Computed values

PET-MAD-S 1.6 (machine-learned potential) gives HfPtS4 in I41md a formation energy of -0.86 eV per atom.

HSE06+D3 gives yttrium oxyiodide in R-3m, #166 an elastic constant C33 of 26.29 GPa, an elastic constant C44 of 4.31 GPa and a Poisson's ratio (Hill average) of 0.275.

GGA-PBEsol predicts that TiCoNi in I4mm, #107 (7.5 GPa) has a lattice constant a of 2.925 Å, a lattice constant c of 8.070 Å, a density of 7.962 g/cm³, a mean distance to the nearest neighbour of 2.445 Å and a mean distance from the Ni site to its 10 nearest neighbours of 2.520 Å.

MACE-MPA-0 (machine-learned potential) predicts that MgZnNa4Si2Se8 in Amm2, #38 (3 GPa) has a volume of 25.6 Å³ per atom.